First-principles data

We ran HSE06 on a vacancy–zinc defect pair (v_{O}–Zn_{Ga}) in monoclinic Ga2O3 (charge 0, spin 1/2, on the O site with 3 Ga at a mean 1.91 Å and the Ga site with 6 O at a mean 2.00 Å, about C1 symmetry, nucleus: O with 3 Ga at 1.88 to 2.03 Å and 1 Zn at 2.16 Å, 4.27 Å from the atom with the most spin) (remark: this charge is never the stable one) and found that its ¹⁷O HFC principal value Aii (lowest in magnitude) is -16.1 MHz, its intermediate-magnitude principal value of the ¹⁷O hyperfine tensor is -16.3 MHz, its principal component of A(¹⁷O) with the largest absolute value is -22.0 MHz and its core-polarization contribution to the ¹⁷O isotropic hyperfine coupling constant is 1.09 MHz.

When silicon on the carbon site (Si_{C}) in 3C-CSi (3C polytype, charge +1, spin 1/2, about Cs symmetry, nucleus: C with 4 Si at 1.85 to 1.90 Å, 3.18 Å from the atom with the most spin) is calculated with r2SCAN on HSE06 geometries, the spin density integrated over the atom's Voronoi cell is 0.057 electrons.

When CH3CH2I adsorbed on Ru(0001) precovered with 2.0 CH2CHCHCH2 per nm² (1.02 nm² cell) is calculated with rev-vdW-DF2, the minimum adsorbate–surface I–Ru distance is 2.69 Å, the maximum C-H bond length within the adsorbate is 1.11 Å, the C–C bond distance in the adsorbate is 1.50 Å and the adsorbate C–I bond length is 2.33 Å.

When a bilayer of GaSe-type GaInSe2 (Se-In-Ga-Se from the bottom) on GaSe-type GaInSe2 (Se-Ga-In-Se from the bottom) sliding from AbbA BaaB to AbbA CbbC stacking (stacking written from the bottom layer up, anion sites capitalized) is calculated with r2SCAN+rVV10 (remark: not checked against measurements; rough, as the fitted sliding curve is poor; the shear stress is rough), the peak interlayer shear stress (out of AbbA BaaB stacking) is 269 MPa.